A free-standing 0.47 nm thick (111) film of Ag in Fm-3m (2 monolayers) was studied in PBEsol on rescaled r²SCAN geometries, where its density of states at the Fermi level equals 0.290 states/(eV atom).
A free-standing 0.96 nm diameter [110] nanowire of Rh in Fm-3m (14-atom repeat unit) was studied in RPBE on rescaled r²SCAN geometries (remark: functionals differ widely on its moments), where its density of states at the Fermi level equals 1.95 states/(eV atom).
Within PBEsol + non-self-consistent spin-orbit coupling on rescaled r²SCAN geometries, a free-standing 0.91 nm thick (111) film of Mo in Im-3m (10 atomic layers) is found to have a density of states at the Fermi level of 0.794 states/(eV atom).
A free-standing 0.69 nm thick (110) film of Pt in Fm-3m (5 atomic layers) was studied in DFT-PBEsol, where its density of states at the Fermi level equals 2.25 states/(eV atom).
Randomly placed interstitial O atoms in Ti in P6$_3$/mmc (defect-to-lattice-site ratio 3.1:100) was studied in r²SCAN on PBEsol geometries, where its density of states at the Fermi level equals 0.76 states/(eV atom).
A free-standing 0.83 nm diameter [100] nanowire of IrAl in Pm-3m (12 atoms per unit cell, composition Al$_6$Ir$_6$) was studied in PBEsol on rescaled r²SCAN geometries, where its density of states at the Fermi level equals 0.397 states/(eV atom).
Within DFT-PBEsol, a free-standing 1.87 nm thick (111) film of CoAl in Pm-3m (23-layer slab, Al-terminated on both sides) is found to have a density of states at the Fermi level of 0.378 states/(eV atom).
A free-standing 0.44 nm diameter [100] nanowire of TaAs in I4$_1$md (3 atoms per unit cell, composition TaAs$_2$) was studied in DFT (r2SCAN) (remark: the relaxation wasn't fully converged; magnetic here, unlike the bulk, perhaps spuriously), where its density of states at the Fermi level equals 0.497 states/(eV atom).
Within PBEsol on rescaled r²SCAN geometries, a free-standing 0.91 nm diameter [100] nanowire of NiAl in Pm-3m (16 atoms per unit cell, composition Al$_8$Ni$_8$) (remark: functionals differ widely on its moments) is found to have a density of states at the Fermi level of 0.877 states/(eV atom).
A free-standing 0.78 nm diameter [110] nanowire of Al$_3$Sc in Pm-3m (16 atoms per unit cell, composition Al$_{12}$Sc$_4$) was studied in PBEsol on rescaled r²SCAN geometries (remark: functionals differ widely on its moments; its moments gain little, and may vanish with more k-points), where its density of states at the Fermi level equals 1.09 states/(eV atom).
A free-standing 0.78 nm thick (001) film of MoSi$_2$ in I4/mmm (atomic layers: 6, termination: Si on Mo (both surfaces), as-cut outer layer spacing: 1.29 Å) was studied in PBEsol on rescaled r²SCAN geometries, where its density of states at the Fermi level equals 0.410 states/(eV atom).
A free-standing 0.65 nm diameter [10-10] nanowire of WC in P-6m2 (16 atoms per unit cell, composition W$_8$C$_8$) was studied in RPBE on rescaled r²SCAN geometries (remark: functionals differ widely on its moments), where its Fermi-level density of states D(E$_F$) after broadening (E$_F$ lying in the energy gap) equals 0.0094 states/(eV atom).
A free-standing 2.95 nm thick (110) film of RhAl in Pm-3m (14 monolayers) was studied in PBEsol on rescaled r²SCAN geometries, where its density of states at the Fermi level equals 0.261 states/(eV atom).
Randomly placed C vacancies in TaC in Fm-3m (C-site fraction 24%, overall site fraction 12.0/100) was studied in LDA on PBEsol geometries, where its density of states at the Fermi level equals 0.35 states/(eV atom).
Randomly placed Zr vacancies in Al3Zr in Pm-3m (5.8 per 100 lattice sites, or 23% of the Zr sites) was studied in LDA on PBEsol geometries, where its density of states at the Fermi level equals 0.33 states/(eV atom).
Within r²SCAN on PBEsol geometries, randomly placed Pt vacancies in Pt2Al3 in P-3m1 (6.0 per 100 lattice sites, or 15% of the Pt sites) is found to have a density of states at the Fermi level of 0.19 states/(eV atom).